[DFT (PBEsol)] monoclinic CuNa3H4O4 (Cm, #8): mean distance from the Cu site to its 8 nearest neighbours = 2.350 Å
[DFT (PBEsol)] monoclinic Sn4AgAu2Cu (P2/m, #10): mean distance from the Cu site to its 8 nearest neighbours = 2.739 Å